Calculated properties

1. ordered Si0.5Sn0.5 in #186, under biaxial strain of +1% in the (0001) plane: PET-OMAD-S (machine-learned potential) (remark: without LO-TO splitting) highest Γ-point phonon frequency 333 cm⁻¹
2. CsRb2BiO4 in #121: DFT (PBEsol) (remark: without LO-TO splitting) highest Γ-point phonon frequency 611 cm⁻¹
3. CoSnAl2 in Cmcm: MACE-MPA-0 (machine-learned potential) (remark: without LO-TO splitting) highest Γ-point phonon frequency 291 cm⁻¹
4. Pd4FeNi4 in #139: SevenNet-0 (machine-learned potential) (remark: without LO-TO splitting) highest Γ-point phonon frequency 214 cm⁻¹